a-InGaZnO₄ at a low density of 5.53 g/cm³, In atom (bonded to 5 O; 2.45 Å from the defect) at an O vacancy holding two H (charge +2; as one H on metal and a hydroxyl; the missing O was bonded to 1 In, 1 Ga and 1 Zn; nearest metals Zn at 1.9 Å, In at 2.1 Å, Ga at 2.7 Å, Zn at 3.4 Å and Zn at 3.4 Å)
functional: LAK on r2SCAN geometries
remark: such values missed their lab check, which had only other elements; a learned potential made the glass
quadrupole coupling C_Q of ¹¹⁵In: 184 MHz